- wurtzite AlN, Ti substitutional on Al complexed with a Zr substitutional on Al, charge 0, spin 1, about Cs symmetry, nucleus: Ti with 4 N at 1.99 to 2.10 Å, part of the defect and with the most spin: HSE06 (remark: transition-metal guests' couplings missed their lab check; the ground state is unsure; much of the isotropic part may be the PAW potential's error; the orbital term is left out, and may be large) smallest-magnitude principal value of the ⁴⁷Ti hyperfine tensor 8.56 MHz, intermediate-magnitude principal value of the ⁴⁷Ti hyperfine tensor 20.9 MHz, principal value of A(⁴⁷Ti) with the largest magnitude 21.7 MHz, a_iso^core(⁴⁷Ti) 29.6 MHz
- SiH2(GeH3)-H + H2O2 + HCl in water, oxidation at the Si-H bond (cluster model of SiGe), 3 additional explicit water molecules, 1 M preassociated etchant, single-step oxidation: LC-ωPBE-D3(BJ)/SMD//B3LYP-D4 (remark: this method missed its lab check) overall free-energy barrier ΔG‡ (25 °C, largest climb from the reactants or any earlier minimum) 164.4 kJ mol⁻¹, log10(k_Eyring/s⁻¹) per bond at 25 °C with 1 mol/L pre-associated etchant -16.0
- VN (space group P-6m2), vacancy-mediated migration of Pd, on the V sublattice, in a pair with one V vacancy: RPBE on r2SCAN geometries (remark: not checked against measurements; a structure wasn't relaxed in its final electronic state; activation energies built on it missed their lab check) Em in the (001) plane 2.91 eV, upper limit on the migration energy for diffusion in all three dimensions 2.91 eV
- monoclinic HfO2, Ti substitutional on Hf complexed with a H interstitial defect, C1 geometry, q = 0: HSE06 at r2SCAN's lattice bond length r(H–O) in the defect centre 0.982 Å, H···A distance (A = nearest acceptor faced by the defect H, here O) 1.802 Å
- gaseous P(NH2)(OtBu)2, name: aminobis(tert-butoxy)phosphine: B2GP-PLYP-D3(BJ)//ωB97X-D3(BJ) (remark: not checked against measurements) vertical ionisation energy (VIE) 8.27 eV, adiabatic ionization energy 7.19 eV
- step Al(C2H5)3* → Al(C2H5)2* + C2H5* on the θ phase of CuAl2, (101) facet, Al/Cu-terminated: r2SCAN+rVV10//rev-vdW-DF2 (remark: the same calculation in rev-vdW-DF2 missed its lab check; it probably has a faster way to split; no saddle, as the path falls straight to the products) energy of the highest point on the proposed path relative to the adsorbed reactant 0.06 eV, barrier along the proposed path, relative to the gas-phase reactant -1.33 eV
- hydrogen interstitial defect in a-In-Mg-O, In/Mg = 5/1, 145-atom cell, configuration 5, Fermi energy at the conduction band edge, ½H2 reference: r2SCAN (remark: a learned potential made the glass; not checked against measurements; the trap may ionise in a larger cell) minimum formation energy across sites in the -1 charge state (O–H configuration with two electrons trapped nearby) 0.90 eV
- hydroxylated α-Al2O3(0001), with 15.3 bridging OH per nm², band of the bend of OH bonded to two Al (the 4th highest in wavenumber of 4 such; one mode per cell) at the reacting site after the step O-H* + MoOCl4 → O-MoOCl3* + HCl, 1.4 nm² cell: r2SCAN+rVV10 (remark: the product may have lower forms; less sure, as it couples to atoms that were held) weight of the assigned motion in the band 69 %
- gas-phase dissociative ionization e⁻ + SiCl2(NEt2) → SiCl2⁺ + NEt2 + 2 e⁻: CCSD(T)//ωB97X-D3(BJ) (remark: not checked against measurements) thermochemical reaction threshold ΔE(0 K) 11.91 eV
- aqueous [V(C6H5O7)(H2O)3], octahedral, triplet, ligand bound by 1 alcohol O and 2 carboxyl O, protonated at carboxyl O; ligand, in any protonation state: citrate: ωB97M-V/SMD//B3LYP-D4 with no outer waters bond order (Wiberg) of V with the ligand's alcohol O 0.72, Wiberg bond order, V–carboxyl O (minimum) 0.41, V–O(ligand carboxyl) Wiberg bond order (max.) 0.46, lowest V–H2O bond order (Wiberg) 0.27, WBI_max(V–OH₂) 0.31
- the reaction Ru(EtCp)2* → Ru(EtCp)* + (EtCp)* on Al-terminated RuAl(100) precovered with 2.5 CH3 per nm², 1.61 nm² cell: optB88-vdW//rev-vdW-DF2 (remark: the same calculation in rev-vdW-DF2 missed its lab check on clean surfaces' barriers; the saddle has no imaginary mode on a rigid slab; DFT didn't follow the whole path) intrinsic activation energy of the surface step, from the adsorbed reactant 2.27 eV, TS energy vs. gas-phase reactant 1.02 eV
- an O vacancy with added N near the interface of amorphous La2O3 on amorphous SiO2, 1.8 Å into the amorphous La2O3 from interface 1: HSE06 (remark: one site in one model; this method missed its lab check) isotropic hyperfine coupling constant A_iso of the 14N nucleus with the most spin density, charge state 0 13.8 MHz
- amorphous oxide with a metal composition of In:Ga:Zn = 1:3:6, Ga atom (bonded to 4 O; 2.70 Å from the defect) at an O vacancy holding one H (charge +1; as H on metal; the missing O was bonded to 1 Ga and 3 Zn; nearest metals Zn at 1.7 Å, Zn at 2.1 Å, Ga at 2.7 Å, Zn at 2.7 Å and Ga at 3.5 Å): HSE06 on r2SCAN geometries (remark: such values missed their lab check; a learned potential made the glass) ⁷¹Ga quadrupole coupling C_Q (eQV_zz/h) 32.1 MHz
- hydroxylated rutile SnO2(110), with 4.7 terminal OH and 4.7 bridging OH per nm², reaction O-H* + O-GaEt2* → (O)2GaEt* + C2H6 (later ligand exchange; following O-H* + GaEt3 → O-GaEt2* + C2H6; the grafted Ga is bonded to one O and one OH of the surface), 1.29 nm² cell: r2SCAN+rVV10 (remark: other bonds change too; sensitive to the slab's thickness) E_ZPE(TS) − E_ZPE(initial state) -0.11 eV, zero-point energy correction to the reaction energy to the separated products -0.03 eV
- 4H-SiC(0001) surface with each topmost Si atom terminated by one OH group, band of the O-H stretch of weakly hydrogen-bonded OH bonded to Mo and Si (2 modes per cell) at the reacting site after the step O-H* + MoO2Cl2 → O-MoO2Cl* + HCl, slab model with a cell area of 1.0 nm²: r2SCAN+rVV10 (remark: an idealized termination; the product may have lower forms) intensity-weighted centroid of the harmonic frequencies 3591 cm⁻¹, ω_harm (D in place of H) 2613 cm⁻¹
- C (space group Fd-3m), Ge on C's site next to Mg on C's site, net spin 1 μB at charge +1 and 0 μB at charge 0: DD-r2SCAN (remark: it has rearranged away from the named sites; such values missed their lab check) vertical transition energy for radiative electron capture, initial charge state +1 4.74 eV, E_abs for electron photoemission to the conduction band from q = 0 (vertical) 5.11 eV, vertical optical emission energy, defect to valence band, charge 0 before capture 0.48 eV, vertical valence-band-to-defect transition energy, initial charge +1 0.85 eV